First-principles data

Within AM05, tetragonal ThCu₄Al₈ in No. 139 (remark: doubtful: it includes the strain energy of another functional's geometry) is found to have a heat of formation of -0.29 eV/atom.
Th2BiO2I in P4mm was studied in MACE-MPA-0 (machine-learned potential), where its heat of formation equals -2.42 eV/atom.